Calculated properties

| formula | space group | system | theory | result |
|---|---|---|---|---|
| ZnBe₃Se₄ | Cm, #8 | non-spin-polarized | r2SCANh | computed smallest direct gap 3.59 eV; density ρ 4.59 g/cc |
| CuAlCOCl₄ | P1̄, #2 | - | HSE06 hybrid DFT | computed smallest direct gap 5.50 eV |